Simulation summary

Task: estimate the PBEsol+DMFT result for a Rh-for-Hf substitution in tetragonal HfSrO3 (substitution level 1/6).
Answer: max. long-lived d moment (PM state) 0.813 μ_B and maximum equal-time d-shell moment 1.400 μ_B

Task: estimate the BEEF-vdW result for a (110)-oriented surface of cubic CoRhMnTi (No. 216) (4.2 Å thin film).
Answer: net spin moment 1.05 μB/atom